We ran r²SCAN on Zr<sub>2</sub>ReTc<sub>3</sub> in #194 and found that its relative width of the superconducting gap distribution on the Fermi surface (r2SCAN functional) is 27 %, its ξ<sub>clean</sub> (r²SCAN) is 18 nm, its clean-limit London penetration depth (r2SCAN) is 71 nm, its electron–phonon coupling constant times mean square phonon energy in r2SCAN is 282 meV² and its logarithmic moment ω<sub>log</sub> of the Eliashberg spectral function at the r2SCAN level is 12.9 meV.
We ran r²SCAN on Y<sub>2</sub>B<sub>3</sub>C<sub>2</sub> in #65 and found that its relative width of the superconducting gap distribution on the Fermi surface (r2SCAN functional) is 45 %, its ξ<sub>clean</sub> (r²SCAN) is 147 nm, its clean-limit London penetration depth (r2SCAN) is 51 nm, its electron–phonon coupling constant times mean square phonon energy in r2SCAN is 1549 meV² and its logarithmic moment ω<sub>log</sub> of the Eliashberg spectral function at the r2SCAN level is 38.2 meV.
When La<sub>10</sub>Dy<sub>2</sub>Al<sub>3</sub>Sn in #6 is calculated with r²SCAN, the relative width of the superconducting gap distribution on the Fermi surface (r2SCAN functional) is 27 %, the coherence length ξ of the defect-free superconductor is 82 nm, the clean-limit London penetration depth (r2SCAN) is 140 nm, the electron–phonon coupling constant times mean square phonon energy in r2SCAN is 66 meV² and the logarithmic moment ω<sub>log</sub> of the Eliashberg spectral function at the r2SCAN level is 7.7 meV.
When ErNb<sub>3</sub>C<sub>4</sub> in #13 is calculated with r²SCAN, the relative width of the superconducting gap distribution on the Fermi surface (r2SCAN functional) is 17 %, the ξ<sub>clean</sub> (r²SCAN) is 22 nm, the clean-limit London penetration depth (r2SCAN) is 63 nm, the electron–phonon coupling constant times mean square phonon energy in r2SCAN is 1324 meV², the logarithmic moment ω<sub>log</sub> of the Eliashberg spectral function at the r2SCAN level is 22.4 meV and the J<sub>d</sub> (clean limit) is 114 MA/cm².
We ran r²SCAN on YRh<sub>3</sub>H in #221 and found that its relative width of the superconducting gap distribution on the Fermi surface (r2SCAN functional) is 171 %, its ξ<sub>clean</sub> (r²SCAN) is 207 nm, its clean-limit London penetration depth is 43 nm, its electron–phonon coupling constant times mean square phonon energy in r2SCAN is 417 meV² and its logarithmic moment ω<sub>log</sub> of the Eliashberg spectral function at the r2SCAN level is 21.8 meV.
We ran r²SCAN on BaAu2Si2 in I4/mmm and found that its relative width of the superconducting gap distribution on the Fermi surface (r2SCAN functional) is 45 %, its ξ<sub>clean</sub> (r²SCAN) is 376 nm, its clean-limit London penetration depth is 45 nm, its electron–phonon coupling constant times mean square phonon energy in r2SCAN is 200 meV² and its logarithmic moment ω<sub>log</sub> of the Eliashberg spectral function at the r2SCAN level is 10.3 meV.
We ran r²SCAN on Nb (columbium) and found that its relative width of the superconducting gap distribution on the Fermi surface (r2SCAN functional) is 22 %, its ξ<sub>clean</sub> (r²SCAN) is 16 nm, its clean-limit London penetration depth (r2SCAN) is 34 nm, its electron–phonon coupling constant times mean square phonon energy in r2SCAN is 368 meV² and its logarithmic moment ω<sub>log</sub> of the Eliashberg spectral function at the r2SCAN level is 11.0 meV.